DFT results

Compound	Symmetry	System	Method	Result
LuScTe2BrCl	Pmm2	+1.5% equibiaxial strain in (001)	LDA	E_strain 3.797 meV atom⁻¹; half-trace of the in-plane stress tensor (compression negative) 1.520 GPa
Ca2SSe	R-3m	+1.5% [0001] uniaxial strain, lateral dimensions fixed	MS-PBEl	E_strain 1.626 meV atom⁻¹; uniaxial normal stress (compression negative) 1.372 GPa
NaAlSe2	C2/c	-1.6% equibiaxial strain in (001)	r2SCAN	E_strain 1.317 meV atom⁻¹; half-trace of the in-plane stress tensor (compression negative) -0.543 GPa
chalcopyrite cadmium tin diarsenide	I-42d	-1.5% equibiaxial strain in (100)	r²SCAN+rVV10	E_strain 2.876 meV atom⁻¹; half-trace of the in-plane stress tensor (compression negative) -1.111 GPa
NbRuCo2	P4/mmm	+1.5% shear strain between [001] and [110]	PET-MAD-S 1.6 (machine-learned potential)	E_strain 1.456 meV atom⁻¹; stress in shear 2.490 GPa
wurtzite-derived zinc silicon nitride	-	+0.5% equibiaxial strain in (001)	MACE-MPA-0 (machine-learned potential)	E_strain 0.716 meV atom⁻¹; half-trace of the in-plane stress tensor (compression negative) 2.139 GPa
Sr3PdAs4	Immm	+2.4% equibiaxial strain in (001)	MACE-MPA-0 (machine-learned potential)	E_strain 6.723 meV atom⁻¹; half-trace of the in-plane stress tensor (compression negative) 1.613 GPa
3R graphite (carbon)	-	+2% [11-20] uniaxial strain	GFN1-xTB (tight binding)	E_strain 11.05 meV atom⁻¹; uniaxial normal stress (compression negative) 20.50 GPa
La2Ir2Ni	Immm	+3% equibiaxial strain in (001)	PET-OMat-S (machine-learned potential)	E_strain 21.98 meV atom⁻¹; half-trace of the in-plane stress tensor (compression negative) 5.334 GPa
1T-hafnium(IV) selenide	P-3m1	+2% [0001] uniaxial strain, lateral dimensions fixed	PET-OMat-S+D3(BJ) (machine-learned potential)	E_strain 1.311 meV atom⁻¹; uniaxial normal stress (compression negative) 0.821 GPa
Zn5SSe4	R3m	-2.4% equibiaxial strain in (11-20)	Stillinger-Weber (force field)	E_strain 9.752 meV atom⁻¹; half-trace of the in-plane stress tensor (compression negative) -3.049 GPa
MgHg3SSe2Te	Cm	-1.2% equibiaxial strain in (100)	SevenNet-l3i5+D3(BJ) (machine-learned potential)	E_strain 1.783 meV atom⁻¹; half-trace of the in-plane stress tensor (compression negative) -0.825 GPa